Sc₅O₇ (C2/m, No. 12), spin-orbit: if heavy by r²SCAN with the coupling to phonons → r2SCAN electronic specific heat coefficient γ, including any spin-orbit correction 5.05 mJ/(mol K²)
Dy2Ni2Cd3 (Cmmm) by DFT-r2SCAN (remark: 4f levels left out) → theoretical VBM–CBM gap 0.00 eV
Al₉Ni₃Er (R32, No. 155) by r²SCAN, from the optical spectrum → conduction-electron plasma energy 3.44 eV
HfGeSe (P4/nmm) by DFT-r2SCAN → ratio of the second-largest to the largest principal plasma energy 1, solar absorptivity of a planar surface 54 %, light transmittance τ_v of a layer of thickness 200 nm under daylight illumination 0.00 %, −Re(ε)/Im(ε) at a wavelength of 555 nm 0.00, optical reflectance for 555 nm light 42 %, polarised reflectance contrast ΔR at 555 nm 5 points
perovskite potassium magnesium hydride by DFT-r2SCAN → optical dielectric constant calculated with r2SCAN 3.29
alpha-cadmium orthotellurate by DFT-HSE06 → electronic contribution to the dielectric constant 4.13, min ω_opt(Γ) 60 cm⁻¹, highest Γ-point phonon frequency including LO–TO splitting 745 cm⁻¹
AlNbTiC (P3̄m1, No. 164) by DFT-r2SCAN → theoretical VBM–CBM gap 0.00 eV
Al₂ZnGeN₄ (Pmn2₁, No. 31), temperature: 300 by DFT-r2SCAN → lattice contribution to the c-axis thermal conductivity at room temperature from Boltzmann transport theory at the r2SCAN level 78.99 W/m-K
In3SiO6 (R-3) by DFT-r2SCAN → r2SCAN electron-phonon resistivity at room temperature in the lowest-resistivity direction 72.93 micro-ohm cm, maximum-to-minimum directional resistivity ratio from the r²SCAN functional 1.06, phonon-limited resistivity at 77 K from the Ziman formula (r2SCAN) 9.39 micro-ohm cm, r2SCAN relative temperature coefficient of the electron-phonon resistivity, d(ln ρ)/dT, at room temperature 0.403 % per K, τ_Drude (300 K, r2SCAN) 6.9 fs, r2SCAN plasma frequency 3.09 eV
Nb₃Si₂ (P4/mbm, No. 127) by DFT-r2SCAN → ρ_calc 7.00 g/cm³, formation energy ΔE_cp relative to the most competing phases 16 meV atom⁻¹, cohesive energy 6.42 eV/atom, density of states at the Fermi level 0.66 per eV per atom
AlPd₂Y₂ (Immm, No. 71) by DFT-r2SCAN → r2SCAN electron-phonon resistivity at room temperature in the lowest-resistivity direction 17.08 micro-ohm cm, maximum-to-minimum directional resistivity ratio from the r²SCAN functional 3.64, phonon-limited resistivity at 77 K from the Ziman formula (r2SCAN) 5.14 micro-ohm cm, phonon-limited (1/ρ)(dρ/dT) at room temperature 0.353 % per K, τ_Drude (300 K, r2SCAN) 9.9 fs, r2SCAN plasma frequency 4.18 eV
MgCu₂SiSeS₃ (Cm, No. 8) by DFT-r2SCAN → ρ_calc 3.80 g/cm³, formation energy ΔE_cp relative to the most competing phases 16 meV atom⁻¹
ordered Hg₀.₂₅Cd₀.₇₅Se (P4̄3m, No. 215) by r²SCAN+rVV10 → ρ_calc 6.21 g/cm³, formation energy ΔE_cp relative to the most competing phases 9 meV atom⁻¹, cohesive energy 2.54 eV/atom
Ba2LaSbO6 (R-3) by DD-r²SCANH with spin-orbit coupling → theoretical VBM–CBM gap 7.09 eV
SnVO4 (Cmmm), (021) surface by DFT-r2SCAN → E_vac − E_F 4.80 eV
InBiSe₃ (R3m, No. 160) by Boltzmann equation in r²SCAN+rVV10 → off-diagonal share of the lattice thermal conductivity at room temperature from r2SCAN Boltzmann transport 13.11 %, κ_L,max/κ_L,min at room temperature (r2SCAN, BTE) 2.63, minimum principal component of κ_ph(300 K) from the BTE at the r²SCAN level 0.47 W/m-K, average frequency-normalised phonon linewidth at room temperature (Boltzmann transport, r2SCAN) 4.99 %, average κ_L at room temperature (BTE, r2SCAN) 0.97 W/m-K, average κ_lat (r2SCAN+vdW, 300 K, grain size 20 nm) 0.602 W/m-K
TiSc₂N₃ (I4/mmm, No. 139) by phonons alone in r²SCAN, at 300 K → electron λ_mfp (300 K, r2SCAN, any SOC correction applied) 8.4 nm, resistivity due to electron-phonon scattering at room temperature 18.56 micro-ohm cm
Mg2VSbO6 (R3) by r²SCAN+U → incompressibility 185 GPa
AlSiTe (R3̄m, No. 166) by DFT-r2SCAN → average volume per atom 28.0 Å3/atom
CrFeTeO₆ (P4̄2₁m, No. 113) by DFT-r2SCAN → average volume per atom 10.6 Å3/atom
AuYO₃ (Pbcm, No. 57) by DFT-r2SCAN → average volume per atom 13.4 Å3/atom
Co19Si8B4 (C2) by DFT-r2SCAN → average volume per atom 9.9 Å3/atom
chalcopyrite AGSe by ensemble Monte Carlo (on r²SCAN's valleys corrected by HSE06) → mean electron velocity over the first 50 nm of travel (E = 100 kV/cm) 4.13 10⁷ cm/s, electron drift velocity at 100 kV/cm 0.58 10⁷ cm/s
Sn₄KTe₅ (C2/m, No. 12) by r²SCAN+rVV10 → modulus of rigidity 16 GPa, Young's modulus 42 GPa